DFT results

At the r2SCAN meta-GGA level, In3 Ir1 Mg3 (P63/mmc) shows an interband imaginary permittivity ε″ at 3 eV of 14 and an interband imaginary permittivity ε″ at 5 eV of 5.9. According to r2SCAN+SOC, Cu4 Hf1 S4 (I-42m) has a valence-band spin-orbit splitting ΔSO of 0.12 eV, a valence-band spin-splitting energy of 15 meV, a valence-band spin-splitting constant of 0.20 eV Å and a spin-splitting energy ΔE (CB) of 0.00 meV. At the r2SCAN meta-GGA level, Au1 Ba8 Pt4 (Cm) shows a theoretical SOC-corrected band gap of 0.00 eV. According to r2SCAN meta-GGA, Cu2Zn2Ga (C2/m) has a reflectance at a wavelength of 450 nm of 72 %, a reflectance at a wavelength of 550 nm of 74 %, a reflectance at a wavelength of 633 nm of 75 % and a reflectance at a wavelength of 650 nm of 75 %.